{"compound": "La4Pd2Ag5", "space_group": "P2/m", "system": "(001) surface, 8.9 Å film", "method": "HISS", "remark": "doubtful: it includes the strain energy of another functional's geometry", "surface energy per unit area [J/m²]": 1.00}
{"compound": "Ba3V2O8", "space_group": "R-3m, rhombohedral", "method": "ωB97X", "calculated width of the largest electronic gap close to EF [eV]": 10.84, "calculated HOMO-LUMO gap [eV]": 10.84, "experiment": "optical gap = 4.0 eV (rhombohedral, fundamental absorption boundary, optical absorption)"}
{"compound": "HfPt2", "space_group": "I4/mmm, tetragonal", "method": "mBEEF", "remark": "doubtful: it includes the strain energy of another functional's geometry", "ΔEf [eV atom⁻¹]": -1.09}
{"compound": "NbW4Mo", "space_group": "Amm2", "system": "(010) surface, 4.7 Å film", "method": "r²SCAN", "electronic density of states near the Fermi level (within about 0.2 eV) [states/eV per atom]": 0.642}
{"compound": "Rb2In2PoTe", "space_group": "P-1, triclinic", "method": "BEEF-vdW", "remark": "doubtful: it includes the strain energy of another functional's geometry", "E_mix (ref. RbInPo and RbInTe, both Cmcm) [meV per atom]": 1.413}
{"compound": "Ag2AuVS4", "space_group": "I-42m, tetragonal", "method": "MACE-MPA-0 (machine-learned potential)", "volume per atom [Å^3/atom]": 22.7}
{"compound": "BiAsS3", "space_group": "Pnma, orthorhombic", "method": "PET-OMat-S (machine-learned potential)", "Voigt–Reuss–Hill shear modulus [GPa]": 8.17, "aggregate Young's modulus Y (VRH) [GPa]": 21.28, "Poisson's ratio (Hill)": 0.303, "isotropic aggregate VP [km s⁻¹]": 2.407, "transverse sound velocity vt of the polycrystalline aggregate [km s⁻¹]": 1.280, "Debye temperature ΘD from the average sound velocity [K]": 145.0}
{"compound": "SbVO4", "space_group": "P21/c, monoclinic", "system": "(001) face, 7.7 Å thick film", "method": "WC", "remark": "not the ground state", "magnetic moment per atom [μB/atom]": 0.11}
{"compound": "NbSi4C5", "space_group": "P3m1, trigonal", "method": "HSE06", "electronic density of states near the Fermi level (within about 0.4 eV) [states/eV per atom]": 0.176}
{"compound": "Zr2Rh2Ag", "space_group": "P4/mbm, tetragonal", "system": "(100) face, 7.5 Å thick film", "method": "HSE06", "calculated VBM–CBM gap [eV]": 0.00}
{"compound": "Ca2HgI4", "space_group": "R-3m, rhombohedral", "system": "2D sheet, layer count 1", "method": "r²SCAN", "remark": "doubtful: it includes the strain energy of another functional's geometry", "ΔEf [eV atom⁻¹]": -1.68}
{"compound": "Hf6ReW2Pt3", "space_group": "Cmmm", "method": "r²SCAN", "ΔEf [eV atom⁻¹]": -0.65}